With r²SCAN, we obtain for Mo at the Σ9 (114)[1-10] symmetric tilt grain boundary in bcc W (substituting for W, 2.35 solute atoms per nm²) a nearest-neighbour Mo–W spacing (minimum) of 2.65 Å, a Bader charge of the Mo solute of 0.42 e and a dilation normal to the GB plane relative to the clean GB of 0.00 Å.